Computed values

With HSEsol, we obtain for MnFe2PdPt2 in P4mm (remark: not the ground state) a net moment of 2.0 μB per atom. Calculations on MnGe2F6 in P-1 with r2SCAN+rVV10 yield a net moment of 0.6 μB per atom. With hybrid DFT (HSE06), we obtain for cubic C6FeMnN6Rb2 in Fm-3m (uniaxially strained by -0.5% along [111]) a net moment of 0.1 μB per atom. Calculations on rhombohedral Br6MgV in R-3 (+3% isotropic strain within the (0001) plane) with HSEsol yield a net moment of 0.1 μB per atom.